Computed values

aqueous conversion of [Ir(C2H7NO)(H2O)4]³⁺ (octahedral, singlet, ligand bound by 1 alcohol OH and 1 amine N, protonated at coordinated alcohol O) to [Ir(C2H7NO)(H2O)5]³⁺ (octahedral, singlet, ligand bound by 1 amine N, protonated at alcohol O), balanced by liquid water; ligand, in any protonation state: ethanolamine | ωB97M-V/SMD//B3LYP-D4 with no outer waters (remark: not checked against measurements) | ΔG°(25 °C): 16.4 kJ mol⁻¹
aqueous conversion of [Sn(SO4)(OH)(H2O)2]⁻ (distorted seesaw, singlet, ligand bound by 1 sulfuryl O) to [Sn(SO4)(OH)]⁻ (trigonal pyramidal, singlet, ligand bound by 2 sulfuryl O), balanced by liquid water; ligand, in any protonation state: sulfate | PBE0-D3(BJ)/SMD//B3LYP-D4 with no outer waters (remark: not checked against measurements) | ΔG°(25 °C): -10.9 kJ mol⁻¹
aqueous conversion of [Cd(C6H5O2)(H2O)4]⁺ (distorted octahedral, singlet, ligand bound by 1 phenolic O and 1 phenolic OH, protonated at coordinated phenolic O) to [Cd(C6H5O2)(H2O)3]⁺ (trigonal bipyramidal, singlet, ligand bound by 1 phenolic O and 1 phenolic OH, protonated at coordinated phenolic O), balanced by liquid water; ligand, in any protonation state: catecholate | r2SCAN-D4/SMD//B3LYP-D4 with no outer waters (remark: not checked against measurements) | ΔG°(25 °C): 12.6 kJ mol⁻¹
aqueous conversion of [Ti(C2H3O2)2(OH)3]⁻ (distorted octahedral, singlet, ligand bound by 3 carboxyl O) to [TiO(C2H3O2)2(OH)]⁻ (octahedral, singlet, ligand bound by 4 carboxyl O), balanced by liquid water; ligand, in any protonation state: acetate | LC-ωPBE-D3(BJ)/SMD//B3LYP-D4 with no outer waters (remark: not checked against measurements) | ΔG°(25 °C): -10.6 kJ mol⁻¹
aqueous conversion of [Sn(HSO4)(SO4)(OH)(H2O)3] (octahedral, singlet, ligand bound by 2 sulfuryl O, protonated at sulfuryl O) to [Sn(SO4)2(H2O)4] (octahedral, singlet, ligand bound by 2 sulfuryl O), balanced by liquid water; ligand, in any protonation state: sulfate | ωB97M-V/SMD//B3LYP-D4 with no outer waters (remark: not checked against measurements) | ΔG°(25 °C): 8.2 kJ mol⁻¹
aqueous conversion of [Sn(C2H3O2)(OH)(H2O)] (distorted trigonal pyramidal, singlet, ligand bound by 1 carboxyl O) to [Sn(C2H3O2)(OH)(H2O)] (seesaw, singlet, ligand bound by 2 carboxyl O), ligand, in any protonation state: acetate | LC-ωPBE-D3(BJ)/SMD//B3LYP-D4 with no outer waters (remark: not checked against measurements) | ΔG°(25 °C): 0.3 kJ mol⁻¹
aqueous conversion of [RuO(C2O4)(H2O)3] (octahedral, triplet, ligand bound by 2 carboxyl O) to [Ru(C2O4)(OH)2(H2O)2] (octahedral, singlet, ligand bound by 2 carboxyl O), balanced by liquid water; ligand, in any protonation state: oxalate | ωB97M-V/SMD//B3LYP-D4 with no outer waters (remark: not checked against measurements) | ΔG°(25 °C): 20.9 kJ mol⁻¹
aqueous conversion of [Fe(C2H4NO2)2(H2O)2] (octahedral, quintet, ligand bound by 2 amine N and 2 carboxyl O) to [Fe(C2H4NO2)2(H2O)3] (octahedral, quintet, ligand bound by 2 amine N and 1 carboxyl O), balanced by liquid water; ligand, in any protonation state: glycinate | r2SCAN-D4/SMD//B3LYP-D4 with no outer waters (remark: not checked against measurements) | ΔG°(25 °C): 25.0 kJ mol⁻¹
aqueous conversion of [La(C6H4O2)2(H2O)5]⁻ (distorted capped square antiprismatic, singlet, ligand bound by 4 phenolic O) to [La(C6H4O2)2(H2O)5]⁻ (dodecahedral, singlet, ligand bound by 3 phenolic O), ligand, in any protonation state: catecholate | ωB97M-V/SMD//B3LYP-D4 with no outer waters (remark: not checked against measurements) | ΔG°(25 °C): 11.2 kJ mol⁻¹
aqueous conversion of [Mo(C4H4O6)(H2O)3]⁺ (octahedral, quartet, ligand bound by 1 alcohol OH and 2 carboxyl O, protonated at alcohol O and coordinated alcohol O) to [Mo(C4H5O6)(OH)(H2O)4]⁺ (octahedral, quartet, ligand bound by 1 carboxyl O, protonated at alcohol O ×2 and carboxyl O), balanced by liquid water; ligand, in any protonation state: L-tartrate | PBE0-D3(BJ)/SMD//B3LYP-D4 with no outer waters (remark: not checked against measurements) | ΔG°(25 °C): 28.5 kJ mol⁻¹
aqueous conversion of [Pb(C6H4O7)(H2O)]²⁻ (distorted seesaw, singlet, ligand bound by 1 alcohol O and 2 carboxyl O) to [Pb(C6H4O7)]²⁻ (trigonal pyramidal, singlet, ligand bound by 1 alcohol O and 2 carboxyl O), balanced by liquid water; ligand, in any protonation state: citrate | r2SCAN-D4/SMD//B3LYP-D4 with no outer waters (remark: not checked against measurements) | ΔG°(25 °C): 1.0 kJ mol⁻¹
aqueous conversion of [Hf(C5H9NO2)(OH)4(H2O)] (octahedral, singlet, ligand bound by 1 carboxyl O, protonated at amine N) to [Hf(C5H8NO2)(OH)3(H2O)2] (pentagonal bipyramidal, singlet, ligand bound by 1 amine N and 1 carboxyl O), balanced by liquid water; ligand, in any protonation state: L-prolinate | LC-ωPBE-D3(BJ)/SMD//B3LYP-D4 with no outer waters (remark: not checked against measurements) | ΔG°(25 °C): 15.5 kJ mol⁻¹
the aqueous conversion of [VCl5(H2O)]⁻ (octahedral, doublet) to [VCl5]⁻ (trigonal bipyramidal, doublet), balanced by liquid water | ωB97M-V/SMD//B3LYP-D4 with no outer waters (remark: not checked against measurements) | ΔG°(25 °C): 8.1 kJ mol⁻¹
aqueous conversion of [Ru(C6H4O2)3]³⁻ (octahedral, doublet, ligand bound by 6 phenolic O) to [Ru(C6H4O2)2(C6H5O2)(OH)]³⁻ (octahedral, doublet, ligand bound by 5 phenolic O, protonated at phenolic O), balanced by liquid water; ligand, in any protonation state: catecholate | r2SCAN-D4/SMD//B3LYP-D4 with no outer waters (remark: not checked against measurements) | ΔG°(25 °C): 15.9 kJ mol⁻¹
aqueous conversion of [La(C2H4NO2)(OH)(H2O)7]⁺ (tricapped trigonal prismatic, singlet, ligand bound by 1 carboxyl O) to [La(C2H4NO2)(OH)(H2O)6]⁺ (dodecahedral, singlet, ligand bound by 1 carboxyl O), balanced by liquid water; ligand, in any protonation state: glycinate | LC-ωPBE-D3(BJ)/SMD//B3LYP-D4 with no outer waters (remark: not checked against measurements) | ΔG°(25 °C): -6.5 kJ mol⁻¹
aqueous conversion of [Cu(CN)2(H2O)]⁻ (T-shaped, singlet, ligand bound by 2 C) to [Cu(CN)2(H2O)2]⁻ (seesaw, singlet, ligand bound by 2 C), balanced by liquid water; ligand, in any protonation state: cyanide | r2SCAN-D4/SMD//B3LYP-D4 with no outer waters (remark: not checked against measurements) | ΔG°(25 °C): 7.2 kJ mol⁻¹